With HSE06 on r2SCAN geometries, we obtain for an O atom (bonded to 2 In and 1 Ga at 1.82 to 2.22 Å) in amorphous mixed oxide of indium, gallium and zinc in the atomic proportions 1:3:2 (quenched structure 7, no defects) (remark: such values missed their lab check; a learned potential made the glass) a nuclear quadrupole coupling constant C_Q of ¹⁷O of 5.05 MHz.